Computed values

CoPt7Ni6 (space group C2/m), [001] axis strained uniaxially by +0.5%; LDA; density of states within about 0.4 eV of the Fermi level: 1.512 states/eV per atom; spin polarisation near the Fermi level: -25.66 %; largest spin moment on one atom: 1.766 μB; energy relative to the unstrained cell: 0.214 meV/atom; uniaxial stress, positive in tension: 1.127 GPa
Ti8CN7 (space group Cmmm); PW91; density of states within about 0.4 eV of the Fermi level: 0.398 states/eV per atom
AgSe (space group Fm-3m); r2SCAN (remark: doubtful); density of states within about 0.4 eV of the Fermi level: 0.463 states/eV per atom
filled skutterudite LaFe4P12, +2.25% biaxial strain parallel to (001), zero out-of-plane strain; r²SCAN+rVV10 (remark: doubtful); density of states within about 0.4 eV of the Fermi level: 0.302 states/eV per atom
CdCuAl4O8 (space group F-43m); PBE (remark: doubtful); density of states within about 0.4 eV of the Fermi level: 0.244 states/eV per atom; spin polarisation near the Fermi level: -76.76 %
NiSb2 (space group Pnnm); PBEsol; density of states within about 0.4 eV of the Fermi level: 0.438 states/eV per atom
Ga3Al3N3As2P (space group P31m), biaxial ε∥ = -2.4%, (0001) plane; PBEsol; density of states within about 0.4 eV of the Fermi level: 0.141 states/eV per atom; energy relative to the unstrained cell: 12.48 meV/atom; mean in-plane stress, positive in tension: -4.970 GPa
ordered Ba0.75Sr0.25Si2 (space group Cmmm), biaxial ε∥ = -1.6%, (001) plane; PBEsol; density of states within about 0.4 eV of the Fermi level: 0.527 states/eV per atom; energy relative to the unstrained cell: 3.895 meV/atom; mean in-plane stress, positive in tension: -0.934 GPa
Al4HfZrC5 (space group R3m), -3% biaxial strain parallel to (0001), zero out-of-plane strain; PBEsol; density of states within about 0.4 eV of the Fermi level: 0.168 states/eV per atom; energy relative to the unstrained cell: 37.02 meV/atom; mean in-plane stress, positive in tension: -17.82 GPa
Pt3Cu4Al5 (space group Cmm2); LDA; density of states within about 0.4 eV of the Fermi level: 0.330 states/eV per atom
IrV3O8 (space group C2/m); vdW-DF-C09; density of states within about 0.4 eV of the Fermi level: 0.482 states/eV per atom; spin polarisation near the Fermi level: 56.61 %; largest spin moment on one atom: 0.701 μB
NbSeTe (space group P3m1), biaxial ε∥ = +1.5%, (0001) plane; LDA (remark: doubtful); density of states within about 0.4 eV of the Fermi level: 0.758 states/eV per atom